crystal	case	theory	remark	position of the band's lowest-lying mode in the harmonic approximation [cm^-1]	max. harmonic freq. in the band [cm^-1]
clean p(2×2)-reconstructed Si(100) surface with asymmetric dimers	band of the rock of CH2 bonded to C and N (mixed with the rock of CH3 bonded to C; 4 modes per cell) at the reacting site after the step Hf(NEtMe)4 → Hf(NEtMe)3* + NEtMe*, 1.2 nm² supercell	r2SCAN+rVV10	the product may have lower forms	787	797